When S replacing Ni at the (011) twin boundary in NiSi with the MnP structure (substituting on the most compressed Ni site, one solute atom per 0.66 nm²) is calculated with DFT-r2SCAN (remark: not checked against measurements), the segregation energy from substitutional solution in the NiSi bulk (negative when the solute is bound) is 0.13 eV.